monoclinic zirconia (P21/c, #14), N_O-Sc_Zr associate, charge +1, spin 1/2, on the O site with 3 Zr at a mean 2.09 Å, about C1 symmetry, nucleus: Zr with 7 O at 2.08 to 2.28 Å, 3.14 Å from the atom with the most spin by DD-PBE0 on HSE06 geometries (remark: the isotropic part lacks core polarization) → axial ⁹¹Zr hyperfine coupling b (A∥ = a + 2b) -1.87 MHz
ordered Hf0.5Zr0.5O2 (Pc, #7), Sc_Hf-V_O associate, polar orthorhombic phase, Hf and Zr in alternate (001) planes, charge 0, spin 1/2, on the O site with 2 Hf and 1 Zr at a mean 2.11 Å, about C1 symmetry, nucleus: Zr with 6 O at 2.02 to 2.22 Å, with the most spin by DD-PBE0 on HSE06 geometries (remark: the isotropic part lacks core polarization) → axial ⁹¹Zr hyperfine coupling b (A∥ = a + 2b) -10.9 MHz